First-principles data

DFT (r2SCAN) gives Co2YAs2 (I4/mmm) an electrons per atom (filled shells, Y 4d) of 2.2, an electrons per atom (filled shells, Co 3d) of 8.0, a band centre from the Fermi level (filled shells, Co 3d) of -2.10 eV, an electrons per atom (filled shells, As 4s) of 1.5, a band centre from the Fermi level (filled shells, As 4s) of -12.59 eV and an electrons per atom (filled shells, As 4p) of 3.7.